| Crystal | Space group | Theory | Sommerfeld coefficient [mJ/(mol K²)] |
|---|---|---|---|
| Y5GaAl2Si7 | P-6m2 | PBEsol with the coupling to phonons | 23.25 |
| ZrTiN2 | R-3m | PBEsol with the coupling to phonons | 6.07 |
| Pd4BiAs3 | Imm2 | PBEsol with the coupling to phonons | 10.41 |
| PbNbS2 | P6_3/mmc | PBEsol with the coupling to phonons | 3.17 |
| BaPdIn | P213 | PBEsol with the coupling to phonons | 5.27 |
| Sr2Pd2Ag | Immm | PBEsol with the coupling to phonons | 4.42 |
| Nb2Cd | Fmmm | PBEsol with the coupling to phonons | 9.00 |
| perovskite SrPdH3 | - | PBEsol with the coupling to phonons | 2.04 |
| LuRu | Pm-3m | PBEsol with the coupling to phonons | 6.37 |
| Ti2O3F | P4/mmm | PBEsol with the coupling to phonons | 4.24 |
| CuPSe3 | P-31m | PBEsol with the coupling to phonons | 19.55 |
| ZrBeB | P63/mmc | PBEsol with the coupling to phonons | 3.91 |
| Lu4RuOs | Cmmm | PBEsol with the coupling to phonons | 6.17 |
| NaGa2Ge2 | I4/mmm | PBEsol with the coupling to phonons | 5.80 |
| Zr2AuIn | I4/mmm | PBEsol with the coupling to phonons | 14.17 |
| LuGa2 | Imma | PBEsol with the coupling to phonons | 4.45 |
| MgZn2-type ScTc2 | - | PBEsol with the coupling to phonons | 21.66 |
| Ra2ZnSi | P63/mmc | PBEsol with the coupling to phonons | 8.34 |
| Zr4CN3 | Pm-3m | PBEsol with the coupling to phonons | 8.51 |
| Sc2OsIr | Fm-3m | PBEsol with the coupling to phonons | 5.23 |
| NaAcRh4 | F-43m | PBEsol with the coupling to phonons | 99.57 |
| Lu2NH2 | P-3m1 | PBEsol with the coupling to phonons | 3.94 |
| Zr4Ni4Pb3Bi | P-43m | PBEsol with the coupling to phonons | 9.30 |
| AcTc2Si2 | I4/mmm | PBEsol with the coupling to phonons | 24.74 |